Calculated properties

Compound & Space group & Case & Functional & Result \\
\hline
La6GeSe5 & C2/m & (010) slab, slab thickness = 6.4 Å & PET-OMAD-S (machine-learned potential) & surface formation energy 0.73 J/m2 \\
InSb3Se2Te4 & Pm & - & PET-OMAD-S+D3(BJ) (machine-learned potential) & formation energy per atom -0.19 eV/atom \\